DFT results

crystal  system  theory  remark  reactive adsorption energy relative to the gas-phase molecule (negative = exothermic) [eV]
ZrCp(NMe2)3 adsorbed on amorphous SiO2 with 4.1 OH per nm²  coverage 0.69 per nm², reacted: ZrC11H24N3 (with H from the surface, on O)  RPBE-D3//r2SCAN+rVV10  the same calculation in r2SCAN+rVV10 missed its lab check; one small patch, and a learned potential made the glass; the surface is metastable, as it has a lower form; other products may be lower  -2.09
WCl₅ on a clean silicon (100) surface, p(2×2) reconstruction with asymmetric (buckled) dimers  coverage 0.85 per nm², reacted: split into WCl3 (on Si) and 2 × Cl (on Si), 2 W-Cl bonds opened  rev-vdW-DF2//r2SCAN+rVV10  the same calculation in r2SCAN+rVV10 missed its lab check; other products may be lower  -3.93
Si(OEt)4 adsorbed on fluorinated monoclinic HfO2(001), with 7.6 bridging F per nm²  coverage 0.95 per nm², reacted: split into SiC6H15O3 (on Hf and O) and C2H5O (on Hf), 1 Si-O bond opened  HSE06-D3//r2SCAN+rVV10  not checked against measurements; one of several forms of this termination; the surface is metastable, as it has a lower form; other products may be lower  -2.57
F2 adsorbed on θ-TaN(0001), with a full layer of NH in the places of the next N  coverage 1.12 per nm², reacted: split into 2 × F (on Ta), 1 F-F bond opened  vdW-DF2  not checked against measurements; an idealized termination  -7.98